Relaxed structures from a DFT study of these cases:
- bulk tetragonal (P4mm) KNbO3; stress-free
- bulk fcc Ir; stress-free
- a shorted capacitor of tetragonal (P4mm) KNbO3 (001) between Ir(001) electrodes; 16 cation planes thick, ending in NbO2 below and KO above, fcc Ir strained to fit the film, abrupt single-domain model

They can include metastable forms, forms that only their symmetry keeps from distorting, and reference structures, such as a clean host or a free molecule. Many lattices were held, and may come from another functional. Learned potentials proposed many of the starting structures, and made any amorphous part.

A periodic stack of film and electrode (10 Ir, 8 K, 8 Nb and 24 O atoms), relaxed in r2SCAN+rVV10 with its third lattice vector free:
50
Lattice="3.9696 0 0 0 3.9696 0 0 -1.9848 42.2035" pbc="T T T"
K 0 0 0.063
O 1.985 0 1.954
O 0 1.985 1.951
Nb 1.985 1.985 2.092
O 1.985 1.985 3.962
K 0 0 4.061
O 1.985 0 5.997
O 0 1.985 5.997
Nb 1.985 1.985 6.143
O 1.985 1.985 8.01
K 0 0 8.104
O 1.985 0 10.045
O 0 1.985 10.045
Nb 1.985 1.985 10.191
O 1.985 1.985 12.059
K 0 0 12.152
O 1.985 0 14.093
O 0 1.985 14.093
Nb 1.985 1.985 14.239
O 1.985 1.985 16.107
K 0 0 16.201
O 1.985 0 18.143
O 0 1.985 18.142
Nb 1.985 1.985 18.289
O 1.985 1.985 20.157
K 0 0 20.25
O 1.985 0 22.194
O 0 1.985 22.194
Nb 1.985 1.985 22.342
O 1.985 1.985 24.21
K 0 0 24.28
O 1.985 0 26.228
O 0 1.985 26.229
Nb 1.985 1.985 26.404
K 0 0 28.033
O 1.985 1.985 28.282
Ir 1.985 1.985 30.552
Ir 0 0 30.8
Ir 1.985 0 32.472
Ir 0 1.985 32.458
Ir 0 0 34.392
Ir 1.985 1.985 34.373
Ir 1.985 0 36.236
Ir 0 1.985 36.278
Ir 0 0 38.105
Ir 1.985 1.985 38.117
O 0 0 40.194
Nb 1.985 0 40.222
O 1.985 1.985 40.207
O 1.985 0 42.122

A periodic stack of film and electrode (10 Ir, 8 K, 8 Nb and 24 O atoms), relaxed in r2SCAN+rVV10 with its third lattice vector free:
50
Lattice="3.9696 0 0 0 3.9696 0 0 -1.9848 42.2074" pbc="T T T"
K 0 0 0.22
Nb 1.985 1.985 1.847
O 1.985 0 2.025
O 0 1.985 2.024
K 0 0 3.968
O 1.985 1.985 4.039
Nb 1.985 1.985 5.906
O 1.985 0 6.054
O 0 1.985 6.054
K 0 0 7.997
O 1.985 1.985 8.089
Nb 1.985 1.985 9.957
O 1.985 0 10.104
O 0 1.985 10.104
K 0 0 12.048
O 1.985 1.985 12.141
Nb 1.985 1.985 14.009
O 1.985 0 14.157
O 0 1.985 14.157
K 0 0 16.101
O 1.985 1.985 16.195
Nb 1.985 1.985 18.063
O 1.985 0 18.21
O 0 1.985 18.211
K 0 0 20.156
O 1.985 1.985 20.25
Nb 1.985 1.985 22.118
O 1.985 0 22.266
O 0 1.985 22.266
K 0 0 24.205
O 1.985 1.985 24.305
Nb 1.985 1.985 26.174
O 1.985 0 26.315
O 0 1.985 26.316
K 0 0 28.205
O 1.985 1.985 28.351
O 1.985 0 30.265
O 0 1.985 30.277
Nb 1.985 1.985 30.25
Ir 1.985 0 32.353
Ir 0 1.985 32.365
Ir 0 0 34.192
Ir 1.985 1.985 34.233
Ir 1.985 0 36.096
Ir 0 1.985 36.077
Ir 0 0 38.01
Ir 1.985 1.985 37.996
Ir 0 1.985 39.668
Ir 1.985 0 39.918
O 1.985 0 42.178
